First-principles data

In the lab, PbS (phase not stated) shows a band gap of 0.41 eV (direct, bulk). At the HSE06 hybrid DFT level, PbS [P63mc] shows a calculated energy band gap of 0.69 eV.
At the r2SCAN+U level, Sr2NiTeO6 [Fm-3m] shows a 3d-projected electron count per Ni site in the occupied bands of 8.2, a centre of gravity of the occupied Ni 3d states with respect to the top of the valence band of -2.58 eV, a 5s-projected electron count per Te site in the occupied bands of 0.6, a centre of gravity of the occupied Te 5s states with respect to the top of the valence band of -9.45 eV, a 5p-projected electron count per Te site in the occupied bands of 1.2 and a centre of gravity of the occupied Te 5p states with respect to the top of the valence band of -5.54 eV.
According to r2SCAN+rVV10, Sr2CaSe3 [P-3m1] has an average Bader volume per Sr atom of 19.2 Å3, an average Bader volume per Ca atom of 14.2 Å3 and an average Bader volume per Se atom of 40.1 Å3.
According to r2SCAN meta-GGA, CaAg11Zn [C2/m] has a hyperbolic window width of 0.00 eV and a mean imaginary dielectric constant ε₂ due to interband transitions at wavelengths of 800 to 2500 nm of 38.
According to r2SCAN meta-GGA, Bi2Cu(SeO3)4 [P21/c] has a stiffness matrix element C44 of 36.8 GPa, a stiffness matrix element C55 of 20.3 GPa, a stiffness matrix element C66 of 17.8 GPa, a stiffness matrix element C15 of -13.8 GPa, a stiffness matrix element C25 of 1.8 GPa and a stiffness matrix element C35 of 3.3 GPa.
At the r2SCAN+rVV10 level, RbCeAuSe3 [Cmcm] shows a volume per atom of 28.2 A^3/atom.
At the r2SCAN meta-GGA level, NiRhZn [P-3m1] shows an absorptive part of the interband relative permittivity at 0.5 eV of 47, an absorptive part of the interband relative permittivity at 0.75 eV of 58, an absorptive part of the interband relative permittivity at 1 eV of 52, an absorptive part of the interband relative permittivity at 1.25 eV of 44, an absorptive part of the interband relative permittivity at 1.5 eV of 37 and an absorptive part of the interband relative permittivity at 2 eV of 28.
At the r2SCAN+rVV10 level, CsZnBr3 [C2/m] shows an energy offset between the first and second valence bands of 0.13 eV.
At the r2SCAN+rVV10 level, C15H10ClNO [P-1] shows a bulk/shear modulus ratio of 1.86, a longitudinal wave velocity of 3.91 km/s, a sound velocity vT (shear mode) of 2.18 km/s, an average acoustic velocity of 2.43 km/s, a Debye temperature (ΘD) of 336 K and a minimum phonon thermal conductivity of 0.99 W/mK.
At the r2SCAN+rVV10 level, Y2TiTe4 [C2/m] shows a centre of gravity of the occupied Te 5p states with respect to the top of the valence band of -3.01 eV.
According to r2SCAN meta-GGA, Pd3Pt2In2 [C2/m] has an unscreened Drude plasma energy of 5.35 eV, a minimum principal-axis bare plasma energy ħω_p,min of 4.57 eV, a localised surface plasmon Q factor (−ε1/ε2) for 633 nm light of 0.46, a total solar absorptance of an opaque surface of 35 %, a visible light transmittance of a 10 nm film of 29 % and a hyperbolic window width of 0.00 eV.
At the HSE06 hybrid DFT level, CuPt2F12 [P-1] shows a calculated energy band gap of 0.67 eV.
At the r2SCAN meta-GGA level, Y4Pd5Pt [C2/m] shows a calculated SOC-corrected band gap of 0.00 eV.
According to r2SCAN meta-GGA, ScHfCo2 [P4/mmm] has a K0 of 128 GPa.
According to r2SCAN meta-GGA, Y5PtSe4 [I4/mmm] has a maximum ρλ over the transport axes of 23.6 ×10⁻¹⁶ Ω m².
According to r2SCAN meta-GGA, La3PdPt2In3 [P-62m] has a K0 of 89 GPa.